1. potassium telluride (K5Te3) in I4/m: DFT-PBE net magnetization 0.00 μB per atom
2. Sc6Be16Si7 in P-6: a learned potential, which relaxed it where DFT didn't volume after relaxation with a machine-learning potential only 12.57 Å^3/atom, formation energy E_f from a purely MLIP-based relaxation -0.337 eV/atom, energy above hull (E_hull) from relaxation with only a machine learning interatomic potential 51 meV/atom
3. Tc2MnSrBa2O9 in R-3m: r²SCAN+U largest site-resolved magnetic moment 2.48 μ_B, net magnetization 0.00 T, lowest energy among non-FM spin configurations, referenced to FM -369 meV per magnetic atom
4. scandium zirconium oxide (Sc2Zr5O13) in P1: DFT-PBE ρ_calc 5.37 g/cm^3, decomposition energy ΔE_d (compound minus competing phases) 34 meV/atom, cohesive energy of the solid 7.41 eV/atom [lab value: Sc2Zr5O13 (R-3): density = 5420 kg/m³]
5. Mn2HF3 in P-42_1m: r²SCAN+U maximum altermagnetic splitting ΔE_max 0.58 eV, avg. altermagnetic splitting ΔE_avg 0.094 eV, energy gain of the most stable altermagnetic configuration over the lowest non-altermagnetic one 0.2 meV per magnetic atom
6. lutetium mercury telluride (Lu2HgTe4) in P2/m: r²SCAN+rVV10 ρ_calc 7.48 g/cm^3, cohesive energy of the solid 3.90 eV/atom
7. copper ruthenium oxide (Cu3Ru4O12) in P-1: DFT-r2SCAN (remark: the magnetic order is undecided) largest site-resolved magnetic moment 1.27 μ_B, net magnetization 0.00 T, absolute spin polarisation at the Fermi level 0.0 %
8. Mg4Li2GeAs2 in Imm2: DFT-r2SCAN theoretical bandgap energy 1.01 eV
9. lithium aluminum rhodium sulfide (Li2AlRhS4) in P2/c: DFT-HSE06 theoretical bandgap energy 2.65 eV
10. cesium tungsten molybdenum oxide (Cs8WMo3O16) in Pm: DFT-HSE06 volume 24.2 Å^3/atom
11. CdFeIn2Cl4 in I-4: r²SCAN+rVV10 net magnetization 0.25 μB per atom
12. beta-SeO2 in Pmc21: diffusion Monte Carlo on cohesion (with LDA's fixed nodes) DMC cohesive energy 3.26 eV/atom
13. actinium titanium oxide (Ac2Ti3O9) in P4/mmm: DFT-r2SCAN ρ_calc 6.72 g/cm^3, decomposition energy ΔE_d (compound minus competing phases) 24 meV/atom, cohesive energy of the solid 6.89 eV/atom
14. Rb2CaBr4 in I4/mmm: AFQMC on cohesion (with the RPA's size correction) AFQMC atomization energy per atom 3.44 eV/atom, relative correlation contribution to the cohesive energy 24 %
15. AsSeI in C2: diffusion Monte Carlo on cohesion (with LDA's fixed nodes, against r²SCAN+rVV10) ΔE_coh (DMC − DFT) -0.20 eV/atom
16. BeB3P3O13 in P1: DFT-r2SCAN theoretical bandgap energy 5.98 eV